First-principles data

| compound | symmetry | case | method | remark | result |
|---|---|---|---|---|---|
| Ti3Sn | Pm-3m | Au substituting for Sn, 1 in 8 | PBEsol | - | density of states within about 0.4 eV of the Fermi level 1.413 states/eV per atom |
| HfTi2Ni2Si3 | #6 | neutral Hf-on-Ni antisite defect (Hf_Ni) (3-fold site), 32-atom cell | BEEF-vdW | - | density of states within about 0.4 eV of the Fermi level 0.725 states/eV per atom |
| Ni2AgCuAl6 | #156 | neutral Al-on-Ni antisite defect (Al_Ni) (site 1 of 2), 40-atom cell | r2SCAN | - | density of states within about 0.4 eV of the Fermi level 0.235 states/eV per atom |
| 6R-TaS2 | - | substitutional Ca impurity at the Ta site (Ca_Ta) (site 2 of 2), 1 in 8 | r2SCAN | - | density of states within about 0.4 eV of the Fermi level 0.369 states/eV per atom |
| Pd3Cu5 | #65 | - | OFR2 | - | density of states within about 0.4 eV of the Fermi level 0.552 states/eV per atom |
| Ti3Ir2CuGaAl2 | #38 | - | PBEsol | - | density of states within about 0.4 eV of the Fermi level 0.514 states/eV per atom |
| C54 TiSi2 | Fddd | Pd substituting for Si, 1 in 24 | r2SCAN | - | density of states within about 0.4 eV of the Fermi level 0.425 states/eV per atom |
| NbSi4C5 | #119 | - | SCAN+rVV10 | - | density of states within about 0.4 eV of the Fermi level 0.287 states/eV per atom |
| D019 Fe3Ga | - | substitutional Hg impurity at the Ga site (Hg_Ga), 1 in 6 | PBEsol | - | density of states within about 0.4 eV of the Fermi level 0.863 states/eV per atom; spin polarisation near the Fermi level -7.08 %; net spin moment of the cell 39.04 μB; largest spin moment on one atom 2.244 μB |
| CoAu2AgIn | P3m1 | Al substituting for Co, 1 in 6 | HISS | - | density of states within about 0.4 eV of the Fermi level 0.303 states/eV per atom; spin polarisation near the Fermi level -9.15 %; largest spin moment on one atom 2.638 μB |
| LiMgPdSn-type CrFeCoGa | - | - | MS-PBEl | doubtful | density of states within about 0.4 eV of the Fermi level 0.511 states/eV per atom; spin polarisation near the Fermi level 74.80 %; largest spin moment on one atom 2.377 μB |
| L10 VRh | - | substitutional Co impurity at the Rh site (Co_Rh), 1 in 16 | HSE12s | doubtful: the cells may differ in a second way, such as a distortion that only some of them made, so their differences needn't come from the stated change | density of states within about 0.4 eV of the Fermi level 0.578 states/eV per atom |
| Ti2AlC MAX phase | #194 | substitutional Ir impurity at the Al site (Ir_Al), 1 in 8 | mTASK | - | density of states within about 0.4 eV of the Fermi level 0.434 states/eV per atom |
| Sc2MnGe2 | #127 | - | r2SCAN | not the ground state | density of states within about 0.4 eV of the Fermi level 0.552 states/eV per atom; spin polarisation near the Fermi level -14.78 %; largest spin moment on one atom 3.912 μB |
| Mg7CuO8 | P4/mmm | neutral Mg vacancy (site 3 of 4), 32-atom cell | r2SCAN | doubtful: a missing or small moment may come from starting with too little spin, or none | density of states within about 0.4 eV of the Fermi level 0.178 states/eV per atom |
| FeCo2Ga | #225 | substitutional Cr impurity at the Fe site (Cr_Fe), 25% Cr | HSE06 | - | density of states within about 0.4 eV of the Fermi level 0.480 states/eV per atom; spin polarisation near the Fermi level -52.52 %; net spin moment of the cell 25.33 μB; largest spin moment on one atom 3.301 μB |
| Mg5Pt2 | P-1 | - | r2SCAN-L | - | density of states within about 0.4 eV of the Fermi level 0.368 states/eV per atom |
| Hf3RhCo2Al3 | #157 | neutral Hf vacancy defect (Vac_Hf), 27-atom cell | r2SCAN+rVV10 | - | density of states within about 0.4 eV of the Fermi level 0.657 states/eV per atom |
| LaMnAl3 | #166 | substitutional Mg impurity at the Mn site (Mg_Mn), 1 in 7 | PBEsol | doubtful: the average over energy may be far from the value at the Fermi level itself, and can even change the other way | density of states within about 0.4 eV of the Fermi level 0.356 states/eV per atom |
| Ba2Ti5O9 | #123 | neutral H interstitial defect (H_i), 32-atom cell | PBEsol | - | density of states within about 0.4 eV of the Fermi level 0.319 states/eV per atom |
| Cu12AlSn3 | #187 | - | r2SCAN | - | density of states within about 0.4 eV of the Fermi level 0.284 states/eV per atom |
| Ti4AlC3 | P63/mmc | - | r2SCAN+rVV10 | - | density of states within about 0.4 eV of the Fermi level 0.264 states/eV per atom |
| MgTiPdIn | #99 | neutral Ti-on-In antisite defect (Ti_In), 32-atom cell | r2SCAN+SOC | - | density of states within about 0.4 eV of the Fermi level 0.755 states/eV per atom |
| V3CrMn | #15 | substitutional Cd impurity at the Mn site (Cd_Mn), 1 in 6 | r2SCAN | - | density of states within about 0.4 eV of the Fermi level 0.710 states/eV per atom |